First-principles data

[r2SCAN] La2ScAl [P2_1/m]: ρλ figure of merit along the worst transport axis = 32.6 ×10⁻¹⁶ Ω m²